Calculations on KPrO₂ in R3̄m (temperature: 300 K) with r2SCAN yield a median group speed of heat-carrying modes in the direction of poorest heat conduction of 2.1 km s⁻¹ and a median phonon lifetime (heat-carrying modes, minimum-κ direction) of 13 ps.